DFT results

Calculations on the Al/o-ZrO2/Al stack in short circuit ((001)-oriented Pca2_1 film, (110)-oriented metal) (8 cation planes thick, fcc Al strained to fit the film, abrupt single-domain model, polarization counted from cubic fluorite, polarized from bottom to top, with one O moved from the film's outermost layer into the electrode at the top interface, one per 80 Å², neutral cell, planes counted from the interface that the polarization points away from) with r²SCAN+rVV10 (remark: not checked against measurements; the electrode is strained by up to 6.5%; an electrode reconstructed) yield a polar cation–anion off-centring along the film normal in cation layer 2 of 0.27 angstrom, a polar cation–anion off-centring along the film normal in cation layer 3 of 0.28 angstrom, a polar cation–anion off-centring along the film normal in cation layer 4 of 0.28 angstrom, a polar cation–anion off-centring along the film normal in cation layer 5 of 0.29 angstrom, a polar cation–anion off-centring along the film normal in cation layer 6 of 0.28 angstrom and a polar cation–anion off-centring along the film normal in cation layer 7 of 0.29 angstrom.

Calculations on the Mo/o-Hf0.5Zr0.5O2/Mo stack in short circuit ((001)-oriented Pca2_1 film, (110)-oriented metal) (8 cation planes thick, ordered alloy, bcc Mo strained to fit the film, single domain, polarization counted from cubic fluorite, with Ge in place of all the outermost cations at its top interface, polarized away from the top interface, planes counted from the interface that the polarization points away from) with r²SCAN+rVV10 (remark: not checked against measurements; an interface reacted; the film became distorted at an interface) yield a polar cation–anion off-centring along the film normal in cation layer 2 of 0.16 angstrom, a polar cation–anion off-centring along the film normal in cation layer 3 of 0.21 angstrom, a polar cation–anion off-centring along the film normal in cation layer 4 of 0.23 angstrom, a polar cation–anion off-centring along the film normal in cation layer 5 of 0.23 angstrom, a polar cation–anion off-centring along the film normal in cation layer 6 of 0.23 angstrom and a polar cation–anion off-centring along the film normal in cation layer 7 of 0.22 angstrom.

With r²SCAN+rVV10, we obtain for the W(110)/wz-Al0.67Sc0.33N(0001)/W(110) heterostructure under short-circuit conditions (8 cation planes thick, ordered alloy with zigzag chains of the rarer cation, bcc W strained to fit the film, abrupt single-domain model, with 1/3 N removed for each outermost cation at its top interface, polarized away from the top interface, planes counted from the interface that the polarization points away from) (remark: not checked against measurements) a polar cation–anion off-centring along the film normal in cation layer 2 of 0.52 angstrom, a polar cation–anion off-centring along the film normal in cation layer 3 of 0.52 angstrom, a polar cation–anion off-centring along the film normal in cation layer 4 of 0.52 angstrom, a polar cation–anion off-centring along the film normal in cation layer 5 of 0.52 angstrom, a polar cation–anion off-centring along the film normal in cation layer 6 of 0.52 angstrom and a polar cation–anion off-centring along the film normal in cation layer 7 of 0.52 angstrom.

Calculations on the W/o-ZrO2/W stack in short circuit ((001)-oriented Pca2_1 film, (110)-oriented metal) (8 cation planes thick, bcc W strained to fit the film, abrupt single-domain model, polarization counted from cubic fluorite, with 1 O removed for each outermost cation at its top interface, polarized away from the top interface, planes counted from the interface that the polarization points away from) with r²SCAN+rVV10 (remark: not checked against measurements) yield a polar cation–anion off-centring along the film normal in cation layer 2 of 0.31 angstrom, a polar cation–anion off-centring along the film normal in cation layer 3 of 0.31 angstrom, a polar cation–anion off-centring along the film normal in cation layer 4 of 0.32 angstrom, a polar cation–anion off-centring along the film normal in cation layer 5 of 0.32 angstrom, a polar cation–anion off-centring along the film normal in cation layer 6 of 0.33 angstrom and a polar cation–anion off-centring along the film normal in cation layer 7 of 0.33 angstrom.

Calculations on a shorted capacitor of polar (Pca21) Hf0.5Zr0.5O2 (001) between Si-ended CoSi2(001) electrodes (8 cation planes thick, ordered alloy, fluorite-type CoSi2 strained to fit the film, abrupt single-domain model, polarization counted from cubic fluorite, with 1/2 O removed and 1/2 N added for each outermost cation at its top interface, polarized toward the top interface, planes counted from the interface that the polarization points away from) with r²SCAN+rVV10 (remark: not checked against measurements; the electrode is strained by up to 5.1%) yield a polar cation–anion off-centring along the film normal in cation layer 2 of 0.30 angstrom, a polar cation–anion off-centring along the film normal in cation layer 3 of 0.31 angstrom, a polar cation–anion off-centring along the film normal in cation layer 4 of 0.31 angstrom, a polar cation–anion off-centring along the film normal in cation layer 5 of 0.31 angstrom, a polar cation–anion off-centring along the film normal in cation layer 6 of 0.31 angstrom and a polar cation–anion off-centring along the film normal in cation layer 7 of 0.31 angstrom.

With r²SCAN+rVV10, we obtain for a zero-bias junction of FE Hf0.5Zr0.5O2(001) (Pca2_1) with Ti-terminated TiB2(0001) on both sides (8 cation planes thick, ordered alloy, AlB2-type TiB2 strained to fit the film, abrupt single-domain model, polarization counted from cubic fluorite, polarized from bottom to top, with one O moved from the film's outermost layer into the electrode at the top interface, one per 79 Å², neutral cell, planes counted from the interface that the polarization points away from) (remark: not checked against measurements) a polar cation–anion off-centring along the film normal in cation layer 2 of 0.25 angstrom, a polar cation–anion off-centring along the film normal in cation layer 3 of 0.26 angstrom, a polar cation–anion off-centring along the film normal in cation layer 4 of 0.27 angstrom, a polar cation–anion off-centring along the film normal in cation layer 5 of 0.26 angstrom, a polar cation–anion off-centring along the film normal in cation layer 6 of 0.26 angstrom and a polar cation–anion off-centring along the film normal in cation layer 7 of 0.14 angstrom.